Computed values

Task: estimate the GGA-PBEsol result for Ti2NbMo5 [I4/mmm].
Answer: formation energy -0.11 eV per atom

Task: estimate the optB86b-vdW result for Ti2NbAl3 [Cmmm] (remark: doubtful: it includes the strain energy of another functional's geometry).
Answer: formation energy -0.40 eV per atom